gas-phase reaction Al(CH3CH(CH3)O)(C2H5)2 → AlH(CH3CH(CH3)O)(C2H5) + C2H4 by transition-state theory on ωB97M-V//PBE0-D3(BJ) with Lindemann falloff (remark: this method missed its lab check on main-group rates) => log10 of the rate coefficient in s⁻¹ at 300 °C with N2 as bath gas at 100 Pa -1.4
amorphous Na2Si2O5, reaction Si-O + H2O → Si-OH + H-O of one molecule with one Si-O bond, at one 1.56 Å bond picked as typical, with the attacked Si bonded to 4 O, and the leaving O to 1 Si and 3 Na at angles of 112°, 113° and 144° to the bond by transition-state theory on r2SCAN+rVV10 (remark: not checked against measurements; a learned potential made the glass; other bonds change too; may be several orders of magnitude too high; the search is unsure in glasses with a metal; includes the molecule's move from another atom, where it may react more easily; the attacked bond doesn't fully break; no tunnelling or back reaction) => log10 rate coefficient (s⁻¹, molecule already at the bond, 25 °C) -11.7